First-principles data

tetragonal WRhPt in I4mm, (110) surface plane, 3.9 Å thick / r2SCAN (remark: doubtful) / density of states N(E) averaged over approximately E_F ± 0.2 eV 0.822 states/eV per atom
AlB2-type yttrium diboride, (10-11) surface plane, 20.5 Å thick / r2SCAN+D3(BJ) / density of states N(E) averaged over approximately E_F ± 0.2 eV 0.287 states/eV per atom